Within r²SCAN on HSE06 geometries, F on O's site next to N on O's site in anatase TiO2 [I41/amd] (charge +1, spin 1/2, about Cs symmetry, nucleus: O with 3 Ti at 1.81 to 2.06 Å, 2.55 Å from the atom with the most spin) (remark: this charge is never the stable one) is found to have a quadrupolar coupling constant χ of oxygen-17 of 0.77 MHz and an integrated spin magnetization in the atom's Voronoi volume of 0.012 electrons.
Within PBEsol on HSE06 geometries, a complex of a H interstitial defect and a Si-on-Hf substitution in HfO2 [Pca21] (charge 0, spin 1/2, about C1 symmetry, nucleus: O with 1 Si at 1.66 Å and 2 Hf at 2.10 to 2.26 Å, 1.66 Å from the atom with the most spin) (remark: this charge is never the stable one; the electron may be partly the host's own; the sign means little, as η is near 1) is found to have a quadrupolar coupling constant χ of oxygen-17 of -3.21 MHz.